{"compound": "WSi2 (tungsten disilicide)", "space_group": "P6/mmm", "method": "MACE-MPA-0 (machine-learned potential)", "relative energy vs. the P6222 polymorph [meV/atom]": 593.1}